Calculated properties

A neutral Sn vacancy (site 5 of 5) in Sn5Ge3Si4 in P3m1 (36-atom cell, from the pure elements) was studied in r2SCAN meta-GGA (remark: doubtful: a label or description may not fit the structure that was computed), where its E_f equals 0.33 eV.